Tl2Cu2HfS4 [C2/m]
functional: DFT-r2SCAN
shortest distance between two atoms: 2.291 Å

Ti3MoN2 [C2/m]
functional: DFT-r2SCAN
shortest distance between two atoms: 2.021 Å

MnAuO3 [P2_1/m]
functional: DFT-r2SCAN
remark: not the ground state
shortest distance between two atoms: 1.914 Å

ordered InAs0.2Sb0.8 [Cm]
functional: DFT-r2SCAN
shortest distance between two atoms: 2.661 Å